[DFT (r2SCAN)] In2AlGa3N2As4 [P1] (remark: doubtful: it includes the strain energy of another functional's geometry): excess enthalpy over a mechanical mixture of Cm InAl2NAs2 and Cm InGa2NAs2 = 6.800 meV/atom